Crystal; Symmetry; Theory; Remark; Net moment [μB/atom]
Tb2Ir3In; R-3m; r2SCAN meta-GGA; 4f moments left out; 0.0
lithium iron antimonide Li4FeSb2; Pma2, no. 28; r2SCAN meta-GGA; -; 0.0
GaZn2SbN4; Pc, no. 7; r2SCAN meta-GGA; -; 0.0
AcPdSn intermetallic; P-6m2, no. 187; r2SCAN meta-GGA; -; 0.0
PdBi intermetallic; P63/mmc, no. 194; r²SCAN+rVV10; -; 0.0
lithium zinc germanide Li2ZnGe; P63/mmc, no. 194; r2SCAN meta-GGA; -; 0.0
BiPdSe; P213; r²SCAN+rVV10; -; 0.0
sodium cuprate(III); C2/m, no. 12; r2SCAN meta-GGA; -; 0.0
RhPd4GaPb2 intermetallic; I4/mcm, no. 140; r2SCAN meta-GGA; -; 0.0
potassium indium molybdenum oxide KInMo2O8; R-3, no. 148; r2SCAN meta-GGA; -; 0.0
NaPdTl2 intermetallic; Fm-3m, no. 225; r2SCAN meta-GGA; -; 0.0
HgNa2GeO4; I-4, no. 82; r2SCAN meta-GGA; -; 0.0
CaMg5Sb4; P-3m1; r²SCAN+rVV10; -; 0.0
Sb2TeI2O15; R3c, no. 161; r²SCAN+rVV10; -; 0.0
NiAc2Po6; Amm2, no. 38; r²SCAN+rVV10; -; 0.0
BaPtAu2 intermetallic; Cmcm, no. 63; GGA-PBE; -; 0.0
Li2SrSnS4; I-42m; r2SCAN meta-GGA; -; 0.0
rhodium silver hydride Rh2AgH2; I4/mmm, no. 139; r2SCAN meta-GGA; the magnetic order is undecided; 0.2
HfGeTe; P4/nmm, no. 129; r2SCAN meta-GGA; -; 0.0
yttrium telluride YTe2; P4/nmm, no. 129; r2SCAN meta-GGA; -; 0.0
La2SI; R-3m, no. 166; r²SCAN+rVV10; -; 0.0
lithium titanium silicide Li7TiSi; P3m1, no. 156; r2SCAN meta-GGA; the magnetic order is undecided; 0.2
Sr2YN2; R-3m; GGA-PBEsol; -; 0.0
barium zirconium sulfide Ba2ZrS4; Cmce, no. 64; r2SCAN meta-GGA; -; 0.0
sodium azide; Cm, no. 8; r2SCAN meta-GGA; -; 0.0
Li2In3 intermetallic; P4/m, no. 83; r2SCAN meta-GGA; -; 0.0
D022 VNi3; I4/mmm; r2SCAN meta-GGA; -; 0.0
CdSb2Br2; R-3m, no. 166; r²SCAN+rVV10; -; 0.0
titanium palladium cadmium hydride TiPd3Cd2H; P4/mmm, no. 123; r2SCAN meta-GGA; -; 0.2
thallium hafnium nitride TlHf2N3; R-3m, no. 166; r²SCAN+rVV10; -; 0.0
HgSrGeSe4; Ama2, no. 40; r2SCAN meta-GGA; -; 0.0
caesium tetrafluoroborate; I4/mcm, no. 140; r2SCAN meta-GGA; -; 0.0